- wurtzite gallium nitride, Sb atom occupying a Ga lattice site (SbGa), charge +1, spin 1/2, about C3v symmetry, nucleus: Ga with 4 N at 1.93 to 1.96 Å, 1.96 Å from the atom with the most spin, mean of 3 alike: HSE06 (remark: the isotropic part lacks core polarization) A$_{iso}$(⁶⁹Ga) -14.3 MHz, b(⁶⁹Ga) (axial hf term, A∥ = a + 2b) 1.22 MHz